Fm-3m LiCl(100) on Fm-3m K2PtCl6(111) was studied in r²SCAN+rVV10, where its work of separation equals 0.242 J/m², its shortest distance across equals 2.78 Å and its interface dipole equals 0.406 eV.
an Au (111)/GeF$_2$ (101) stack was studied in r²SCAN+rVV10, where its shortest distance across equals 2.50 Å and its interface dipole equals 0.651 eV.